## the gas-phase reaction TiH4 → TiH3 + H
a collision-limit estimate on r²SCAN-D4//PBE0-D3(BJ) results
remark: not checked against measurements
upper bound on log10(k∞/s⁻¹) at 200 °C: -9.5
upper bound on log10(k∞/s⁻¹) at 300 °C: -4.9
upper bound on log10(k∞/s⁻¹) at 400 °C: -1.6